Calculated properties

compound, symmetry, theory, result
C18H14BrN3O2S, P-1, r2SCAN+rVV10, magnitude of the Br quadrupole coupling constant 536 MHz; max. NQR freq. (Br) 268 MHz
TaKBr3Cl3, R3m, r2SCAN+rVV10, magnitude of the Ta quadrupole coupling constant 28.2 MHz; max. NQR freq. (Ta) 6.05 MHz; EFG tensor eigenvalue V_zz for Br 18.8 ×10²¹ V/m²; asymmetry parameter of the electric field gradient at Br 0.41; magnitude of the Br quadrupole coupling constant 140 MHz; max. NQR freq. (Br) 72.2 MHz
LiBrO4·3H2O, P63mc, r2SCAN+rVV10, magnitude of the H quadrupole coupling constant 0.270 MHz; max. NQR freq. (H) 0.211 MHz; EFG tensor eigenvalue V_zz for Br -0.51 ×10²¹ V/m²; asymmetry parameter of the electric field gradient at Br 0.00; magnitude of the Br quadrupole coupling constant 3.79 MHz; max. NQR freq. (Br) 1.89 MHz
NiCuSn4, P4/mmm, r2SCAN meta-GGA, magnitude of the Cu quadrupole coupling constant 0.540 MHz; max. NQR freq. (Cu) 0.270 MHz; EFG tensor eigenvalue V_zz for Sn 3.64 ×10²¹ V/m²; asymmetry parameter of the electric field gradient at Sn 0.98
MgK2Cl4, I4/mmm, r2SCAN+rVV10, magnitude of the Mg quadrupole coupling constant 1.64 MHz; max. NQR freq. (Mg) 0.492 MHz
Ru2CrSr6O12, C2/m, r2SCAN+U, magnitude of the Ru quadrupole coupling constant 24.6 MHz; max. NQR freq. (Ru) 7.37 MHz
CrTl3Sb2Te6, C2/m, r2SCAN+rVV10, magnitude of the Sb quadrupole coupling constant 9.03 MHz; max. NQR freq. (Sb) 2.62 MHz
InZn2Y5, I4/mcm, r2SCAN meta-GGA, magnitude of the In quadrupole coupling constant 62.6 MHz; max. NQR freq. (In) 10.4 MHz
HgAlIO6, P-31c, r2SCAN meta-GGA, magnitude of the I quadrupole coupling constant 44.8 MHz; max. NQR freq. (I) 13.4 MHz; EFG tensor eigenvalue V_zz for O 13.7 ×10²¹ V/m²; asymmetry parameter of the electric field gradient at O 0.53; magnitude of the O quadrupole coupling constant 8.50 MHz; max. NQR freq. (O) 2.43 MHz
PbKCsSe2, C2/m, r2SCAN+rVV10, magnitude of the K quadrupole coupling constant 3.60 MHz; max. NQR freq. (K) 1.82 MHz; EFG tensor eigenvalue V_zz for Pb -22.9 ×10²¹ V/m²; asymmetry parameter of the electric field gradient at Pb 0.20
Co2Ta4N, Fd-3m, r2SCAN meta-GGA, magnitude of the N quadrupole coupling constant 0.032 MHz; max. NQR freq. (N) 0.024 MHz
AlIrSc, Pnma, r2SCAN meta-GGA, magnitude of the Al quadrupole coupling constant 5.30 MHz; max. NQR freq. (Al) 1.50 MHz
LaSc2In2, P4/mbm, r2SCAN meta-GGA, magnitude of the Sc quadrupole coupling constant 2.52 MHz; max. NQR freq. (Sc) 0.502 MHz; EFG tensor eigenvalue V_zz for In -11.7 ×10²¹ V/m²; asymmetry parameter of the electric field gradient at In 0.94; magnitude of the In quadrupole coupling constant 218 MHz; max. NQR freq. (In) 33.6 MHz
ScCoNiSi2, I-4m2, r2SCAN meta-GGA, magnitude of the Co quadrupole coupling constant 16.0 MHz; max. NQR freq. (Co) 3.43 MHz; EFG tensor eigenvalue V_zz for Ni -0.75 ×10²¹ V/m²; asymmetry parameter of the electric field gradient at Ni 0.00; magnitude of the Ni quadrupole coupling constant 2.93 MHz; max. NQR freq. (Ni) 1.47 MHz
TiZrSi2, P21/m, r2SCAN meta-GGA, magnitude of the Ti quadrupole coupling constant 2.06 MHz; max. NQR freq. (Ti) 0.399 MHz
Au5CuGe, C2/c, r2SCAN meta-GGA, magnitude of the Ge quadrupole coupling constant 34.6 MHz; max. NQR freq. (Ge) 5.75 MHz
CuTi2, I4/mmm, r2SCAN meta-GGA, magnitude of the Cu quadrupole coupling constant 21.2 MHz; max. NQR freq. (Cu) 10.6 MHz
SnGaAsO6, P-31c, r2SCAN meta-GGA, magnitude of the O quadrupole coupling constant 7.75 MHz; max. NQR freq. (O) 2.12 MHz
CuRhMgSr, R3m, r2SCAN meta-GGA, magnitude of the Cu quadrupole coupling constant 30.2 MHz; max. NQR freq. (Cu) 15.1 MHz
ZrCrLiS4, Imma, r2SCAN meta-GGA, magnitude of the Cr quadrupole coupling constant 4.51 MHz; max. NQR freq. (Cr) 2.46 MHz; EFG tensor eigenvalue V_zz for Zr -2.83 ×10²¹ V/m²; asymmetry parameter of the electric field gradient at Zr 0.52; magnitude of the Zr quadrupole coupling constant 12.0 MHz; max. NQR freq. (Zr) 3.44 MHz
AlZn11Ba, C2/m, r2SCAN meta-GGA, magnitude of the Al quadrupole coupling constant 2.31 MHz; max. NQR freq. (Al) 0.625 MHz
Al6CrTi, P4/mmm, r2SCAN meta-GGA, magnitude of the Cr quadrupole coupling constant 1.78 MHz; max. NQR freq. (Cr) 0.889 MHz
IrCu3Cs2F12, R-3m, r2SCAN+U, magnitude of the Cu quadrupole coupling constant 118 MHz; max. NQR freq. (Cu) 59.2 MHz
VAs, Cmcm, r2SCAN meta-GGA, magnitude of the As quadrupole coupling constant 10.1 MHz; max. NQR freq. (As) 5.05 MHz